rhombohedral TaGe₂Sb(112̄0) [R3m], 3.7 Å slab
functional: DFT-PBEsol
E_vac − E_VBM: 4.90 eV

Ga3AlN4 [Pm]
functional: DFT-PBE
ε(0): 10.3

monoclinic MoSeTe [P2₁/m]
functional: PBE+D3(BJ)
mean layer spacing: 6.503 Å

trigonal Fe₂Mn(0001) [P3̄m1], 4.8 Å slab
functional: DFT-PBE
WF: 3.90 eV

CeCu2Ge2 [I4/mmm], Ga substituting for Ge, 1 in 10
functional: DFT-PBE
a-axis lattice constant: 4.166 Å
cell parameter along the c axis: 10.21 Å
average distance from the impurity site to the 5 nearest atoms: 2.458 Å
relative change in mean atomic volume: -0.036 %

Hf2TiS3Se3 [Cm], sheet, 2 layers
functional: r2SCAN+D3(BJ)
average nearest-neighbor distance: 2.524 Å
vertical distance between the top and bottom atoms: 9.111 Å
mean layer spacing: 6.026 Å

trigonal ZnHgSe₂ [P3m1], neutral zinc vacancy defect (Vac_Zn) (site 3 of 3), 36 atoms/cell
functional: DFT-PBEsol
computed energy gap between occupied and unoccupied states: 0.000 eV

SnSiGe2 [Cm]
functional: PET-OMAD-S (machine-learned potential)
enthalpy of formation: 0.15 eV atom⁻¹

trigonal SnSi₃Ge₄ [P3m1], neutral silicon vacancy defect (Vac_Si) (site 3 of 3), 32-atom supercell, elemental reference states
functional: DFT-PBE
remark: doubtful: it includes the strain energy of another functional's geometry
E_form: 1.77 eV

tetragonal MgHg₂SeTe₂(100) [I4̄m2], 4.6 Å slab
functional: PBEsol+D3(BJ)
E_vac − E_VBM: 5.47 eV

monoclinic Nb₂ZnCdO₇ [C2]
functional: DFT-PBE
remark: doubtful
m_e*: 1.09 mₑ

rhombohedral Hg₂STe [R3m], arsenic dopant on a tellurium site (As_Te), sublattice concentration 1/7
functional: DFT-r2SCAN
a-axis lattice constant: 4.383 Å
cell parameter along the c axis: 21.76 Å
average distance from the impurity site to the 4 nearest atoms: 2.558 Å
relative change in mean atomic volume: -1.939 %